First-principles data

Within r2SCAN, Sn₃Ta₇O₂₀ in C2/c (remark: the magnetic order is undecided) is found to have a highest magnetic moment on any atom of 0.12 μB, a magnitude of the spin polarization at the Fermi level of 43 % and an energy gain of the FM state over the most stable alternative spin configuration of 3.4 meV per magnetic atom. Within r2SCAN, Mn₂Co in I4/mmm is found to have a highest magnetic moment on any atom of 3.40 μB, a saturation magnetization of 0.00 T, a magnitude of the spin polarization at the Fermi level of 0.00 % and an energy gain of the FM state over the most stable alternative spin configuration of -182.9 meV per magnetic atom. Within r²SCAN+U, MnTa2O6 in P42/mnm is found to have a highest magnetic moment on any atom of 4.20 μB, a saturation magnetization of 0.00 T and an energy gain of the FM state over the most stable alternative spin configuration of -5 meV per magnetic atom. Cs7Mo3O13 in P-1 was studied in r²SCAN+U (remark: the magnetic order is undecided), where its highest magnetic moment on any atom equals 0.92 μB, its saturation magnetization equals 0.02 T and its energy gain of the FM state over the most stable alternative spin configuration equals 0.0 meV per magnetic atom. Within r2SCAN, Fe₂Co₃Al in P3̄m1 is found to have a highest magnetic moment on any atom of 3.07 μB, a saturation magnetization of 1.70 T, a magnitude of the spin polarization at the Fermi level of 76 % and an energy gain of the FM state over the most stable alternative spin configuration of 55 meV per magnetic atom. Within r²SCAN+U, CaTi₂O₄ in Cmcm is found to have a highest magnetic moment on any atom of 0.64 μB, a saturation magnetization of 0.00 T and an energy gain of the FM state over the most stable alternative spin configuration of -112 meV per magnetic atom. LiNi3W4O16 in P-1 was studied in r²SCAN+U, where its highest magnetic moment on any atom equals 1.65 μB, its saturation magnetization equals 0.23 T, its magnitude of the spin polarization at the Fermi level equals 100 % and its energy gain of the FM state over the most stable alternative spin configuration equals 10 meV per magnetic atom. MnIn₁₅Te₇Se₁₆I in Cm was studied in r²SCAN+rVV10 (remark: the magnetic order is undecided), where its highest magnetic moment on any atom equals 4.25 μB, its saturation magnetization equals 0.04 T and its energy gain of the FM state over the most stable alternative spin configuration equals 0.0 meV per magnetic atom.